Calculated properties

We ran DD-r2SCAN + one-dimensional multiphonon theory with HSE06 coupling on Pt on Si's site in diamond cubic Si (Fd-3m) (net spin 1 μB at charge +1 and 0 μB at charge 0) (remark: the spin is unsure; the carrier changes its orbital on the way; from an extrapolated curve; such values missed their lab check badly, and real capture can be far faster) and found that its hole trapping cross-section at 300 K, direct multiphonon mechanism, trap charge 0 before capture is 1e-15 cm².